Calculated properties

When V_O with NH added near the interface of m-HfO2(001) on a-SiO2 (0.7 Å from interface 1, on the monoclinic HfO2 side) is calculated with HSE06 hybrid DFT (remark: one site in one model; the passivant doesn't stay bonded at the defect; this method missed its lab check), the Fermi-contact term A_iso for N-14, atom of highest spin density, q = +3 is 32.8 MHz.
When an N dangling bond (backed by three Ga) with added F near the interface of Al2SiO5 on GaN(0001) (1.2 Å into the GaN from interface 2, the N face, (000-1), of GaN against Al2SiO5) is calculated with HSE06 hybrid DFT (remark: one site in one model; the passivant doesn't stay bonded at the defect; the defect moves or rebonds away from this site; its depth differs with its charge; this method missed its lab check), the Fermi-contact term A_iso for N-14, atom of highest spin density, q = -1 is 37.3 MHz.
When a Si dangling bond (backed by three C) with N in place of the Si near the interface of SiO2 on 4H-SiC(11-20) (0.8 Å into the 4H-SiC from interface 2) is calculated with HSE06 hybrid DFT (remark: one site in one model; this method missed its lab check), the Fermi-contact term A_iso for N-14, atom of highest spin density, q = -1 is 57.3 MHz.